According to r²SCAN+rVV10, the reaction OH(surface) + HBr(g) → Br(surface) + H2O(g) on β-Si3N4(0001) terminated by 6.0 OH and 6.0 NH per nm², after substitution of 0.7 OH per nm² by Br (surface unit cell of 1.50 nm²) (remark: not checked against measurements; the starting surface has a lower form) has a cumulative average reaction energy up to this coverage, starting from zero of 0.39 eV.
According to rev-vdW-DF2//r²SCAN+rVV10, the reaction HF(g) → HF(surface, split or whole) on fluorinated hexagonal La2O3(0001) with F in a reconstructed form, loaded with 3.3 HF molecules per nm² (surface unit cell of 1.20 nm²) (remark: not checked against measurements; a rebuilt layer, which a real surface needn't reach) has a cumulative average reaction energy up to this coverage, starting from zero of -1.36 eV and a mean energy change of the reaction on going from 1.7 nm⁻² to this coverage of -1.61 eV.
At the rev-vdW-DF2//r²SCAN+rVV10 level, the reaction 1/2 Br2(g) → Br(surface) on initially bare Al(100), after adsorbing 0.8 Br per nm² (1.27 nm² cell) (remark: r2SCAN+rVV10 missed its lab check) shows a cumulative average reaction energy up to this coverage, starting from zero of -1.75 eV.
At the rev-vdW-DF2//r²SCAN+rVV10 level, the reaction HF(g) → HF(surface, split or whole) on reconstructed fluorinated monoclinic HfO2(-111) surface bearing F, after adsorption of 3.1 HF/nm² (surface unit cell of 1.31 nm²) (remark: not checked against measurements; a rebuilt layer, which a real surface needn't reach) shows a cumulative average reaction energy up to this coverage, starting from zero of -1.22 eV and a mean energy change of the reaction on going from 1.5 nm⁻² to this coverage of -1.23 eV.
At the RPBE//r²SCAN+rVV10 level, the reaction 1/2 Br2(g) → Br(surface) on initially bare Pd(111), after adsorbing 15.3 Br per nm² (0.79 nm² cell) (remark: r2SCAN+rVV10 missed its lab check; a rebuilt layer, which a real surface needn't reach; its electronic state is in doubt; r2SCAN+rVV10's magnetism here may be an artefact) shows a cumulative average reaction energy up to this coverage, starting from zero of -0.56 eV and a mean energy change of the reaction on going from 11.5 nm⁻² to this coverage of -0.35 eV.
According to rev-vdW-DF2//r²SCAN+rVV10, the reaction 1/2 F2(g) → F(surface) on initially bare Ag(111), after adsorbing 3.5 F per nm² (0.86 nm² cell) (remark: r2SCAN+rVV10 missed its lab check) has a cumulative average reaction energy up to this coverage, starting from zero of -2.53 eV and a mean energy change of the reaction on going from 1.2 nm⁻² to this coverage of -2.52 eV.
According to rev-vdW-DF2//r²SCAN+rVV10, the reaction 1/2 H2(g) → H(surface) on initially adsorbate-free p(2×2) buckled-dimer Si0.5Ge0.5(100), bearing 4.9 adsorbed H atoms per nm² (surface unit cell of 1.23 nm²) (remark: r2SCAN+rVV10 missed its lab check on metals; one random arrangement of the alloy) has a cumulative average reaction energy up to this coverage, starting from zero of -0.65 eV and a mean energy change of the reaction on going from 3.3 nm⁻² to this coverage of -0.67 eV.
According to RPBE//r²SCAN+rVV10, the reaction HCl(g) → Cl(surface) + 1/2 H2(g) on Cl adsorbed on clean Ru(10-10), coverage 2.2 nm⁻² (surface unit cell of 0.92 nm²) (remark: r2SCAN+rVV10 missed its lab check; its electronic state is in doubt; r2SCAN+rVV10's magnetism here may be an artefact) has a cumulative average reaction energy up to this coverage, starting from zero of -1.31 eV.
According to rev-vdW-DF2//r²SCAN+rVV10, the reaction HF(g) → HF(surface, split or whole) on Si(111)-(2×2) with adatoms and rest atoms and 0.7 HF nm⁻² adsorbed on the initially clean surface (surface unit cell of 1.53 nm²) (remark: r2SCAN+rVV10 missed its lab check on metals; a rebuilt layer, which a real surface needn't reach) has a cumulative average reaction energy up to this coverage, starting from zero of -2.82 eV.
At the r²SCAN+rVV10 level, the reaction HCl(g) → HCl(surface, split or whole) on OH-bearing a-Ta2O5 + 6.3 HCl(ads)/nm² in a rearranged geometry (surface unit cell of 1.27 nm²) (remark: not checked against measurements; a rebuilt layer, which a real surface needn't reach; one patch of a glass that a learned potential made; the starting surface has a lower form) shows a cumulative average reaction energy up to this coverage, starting from zero of -0.90 eV and a mean energy change of the reaction on going from 4.7 nm⁻² to this coverage of -0.53 eV.
According to r²SCAN+rVV10, the reaction F(g) → F(surface) on hexagonal 4H-SiC(11-20), initially bare, with F adsorbed at 7.5 per nm² (surface unit cell of 1.07 nm²) (remark: this method missed its lab check on metals) has a cumulative average reaction energy up to this coverage, starting from zero of -5.60 eV.
At the HSE06//r²SCAN+rVV10 level, the reaction O(surface) + 1/2 S2(g) → S(surface) + 1/2 O2(g) on bixbyite Y2O3(111) with 6.2 O nm⁻² substituted by S, starting from the clean surface (surface unit cell of 1.94 nm²) (remark: not checked against measurements; a rebuilt layer, which a real surface needn't reach) shows a cumulative average reaction energy up to this coverage, starting from zero of 1.69 eV.
At the r²SCAN+rVV10 level, the reaction O(g) → O(surface) on O adsorbed on clean Au(111), coverage 4.6 nm⁻² (surface unit cell of 0.87 nm²) (remark: this method missed its lab check; a rebuilt layer, which a real surface needn't reach) shows a cumulative average reaction energy up to this coverage, starting from zero of -2.98 eV.
According to rev-vdW-DF2//r²SCAN+rVV10, the reaction O(surface) + F2(g) → 2 F(surface) + 1/2 O2(g) on initially bare anatase TiO2(001), after replacing 3.1 O per nm² by 2 F each (1.28 nm² cell) (remark: not checked against measurements; the starting surface has a lower form) has a cumulative average reaction energy up to this coverage, starting from zero of -5.22 eV.
According to HSE06//r²SCAN+rVV10, the reaction O(surface) + 1/2 S2(g) → S(surface) + 1/2 O2(g) on initially bare α-Al2O3(1-102), after replacing 4.1 O per nm² by S (surface unit cell of 1.22 nm²) (remark: not checked against measurements) has a cumulative average reaction energy up to this coverage, starting from zero of 2.32 eV.
According to HSE06//r²SCAN+rVV10, the reaction O(surface) + F2(g) → 2 F(surface) + 1/2 O2(g) on fluorinated monoclinic ZrO2(001) surface bearing 7.5 bridging F/nm², after 3.7 O/nm² were each substituted by 2 F (surface unit cell of 1.07 nm²) (remark: not checked against measurements) has a cumulative average reaction energy up to this coverage, starting from zero of -4.68 eV.